Simulation summary

With mBJ, we obtain for ScAlGa2O6 (space group Cm) (remark: doubtful) a hole mass (harmonic mean over directions) of 2.610 m_e. With PBE+U, we obtain for PbTi2SnO6 (space group Fm-3m) a hole mass (harmonic mean over directions) of 0.426 m_e. With rev-vdW-DF2, we obtain for GeSnS2 (space group P4mm) (remark: doubtful: the gap is so narrow that the bands may be inverted) a hole mass (harmonic mean over directions) of 0.406 m_e. With PBEsol, we obtain for Cd4HgS5 (space group P3m1) (+0.8% uniaxial strain along [0001]) a hole mass (harmonic mean over directions) of 0.251 m_e, an energy relative to the unstrained cell of 0.278 meV/atom and a uniaxial stress, positive in tension of 0.529 GPa. Calculations on Cs2CaH2Cl2 (space group P4/mmm) (using the Rb2CaH2Cl2 cell parameters) with r²SCAN+rVV10 yield a hole mass (harmonic mean over directions) of 2.784 m_e. With r2SCAN, we obtain for Hf2TiVO8 (space group Cm) (uniaxial [001] strain of -0.75%) (remark: doubtful) a hole mass (harmonic mean over directions) of 6.644 m_e. Calculations on NaLiS2 (space group P3m1) (-0.75% biaxial strain parallel to (0001)) with PBE+D3(BJ) yield a hole mass (harmonic mean over directions) of 1.435 m_e. Calculations on K2CuAs (space group Cmcm) with PBE yield a hole mass (harmonic mean over directions) of 1.675 m_e. Calculations on ZnSiN2 (space group P3m1) with vdW-DF-cx yield a hole mass (harmonic mean over directions) of 0.613 m_e, a shear modulus (Hill average) of 92.24 GPa, a Young's modulus (Hill average) of 235.4 GPa, an elastic constant C11 of 312.4 GPa and an elastic constant C12 of 120.2 GPa. With r2SCAN, we obtain for Ba2PbSn3O9 (space group P4/mmm) (+3% uniaxial strain along [100]) (remark: doubtful) a hole mass (harmonic mean over directions) of 1.161 m_e. With PBEsol, we obtain for Sc2GaAl2Sb5 (space group Cm) (Cm order with 50% unlike pairs) a hole mass (harmonic mean over directions) of 0.375 m_e and an energy relative to the Imm2 order of 2.725 meV/atom. With PBEsol, we obtain for HfZr3O8 (space group Pm) ((001) in-plane biaxial strain of +2.4%, no out-of-plane cell relaxation) a hole mass (harmonic mean over directions) of 2.543 m_e, an energy relative to the unstrained cell of 14.45 meV/atom and a mean in-plane stress, positive in tension of 8.150 GPa.